First-principles data

1. MoNbAl4 (space group P2, no. 3): DFT (LDA) near-Fermi-level density of states (DOS, window half-width ≈ 0.4 eV) 0.772 states/eV per atom